According to r²SCAN on HSE06 geometries, Sb_Al in sapphire (Al₂O₃) (charge +1, spin 1/2, about C3 symmetry, nucleus: Al with 6 O at 1.83 to 2.00 Å, 3.47 Å from the atom with the most spin, mean of 3 alike) (remark: this charge is never the stable one) has a ²⁷Al quadrupolar coupling constant of -3.24 MHz and a Voronoi spin population of the atom of 0.000 electrons. At the DD-PBE0 on HSE06 geometries level, a vacancy of N next to interstitial H in wurtzite AlN (P63mc) (charge +1, spin 1/2, about C1 symmetry, nucleus: Al with 4 N at 1.88 to 1.90 Å, 3.02 Å from the atom with the most spin) (remark: this charge is never the stable one) shows a ²⁷Al quadrupolar coupling constant of -1.98 MHz and a Voronoi spin population of the atom of 0.006 electrons.